At the rev-vdW-DF2 level, an ordered monolayer of the amine C6H7N (R-NH2 → RNH2*, R = phenyl) on unmodified copper (111) (5.21 molecules per square nanometre, with 2 in the computational cell) (remark: not checked against measurements) shows a work function of the uncoated surface of 5.07 eV. At the r2SCAN+rVV10 on rev-vdW-DF2 geometries level, an ordered monolayer of the carboxylic acid C13H26O2 (R-COOH → RCOO* + ½ H2, R = dodecyl) on unmodified molybdenum (110) (4.09 molecules per square nanometre, with 2 in the computational cell) (remark: not checked against measurements) shows a work function of the uncoated surface of 4.77 eV. According to optB88-vdW on rev-vdW-DF2 geometries, an ordered monolayer of the amine C6H7N (R-NH2 → RNH2*, R = phenyl) on unmodified tungsten (110) (4.04 molecules per square nanometre, with 2 in the computational cell) (remark: not checked against measurements; noisy by about 0.05 eV) has a work function of the uncoated surface of 5.07 eV.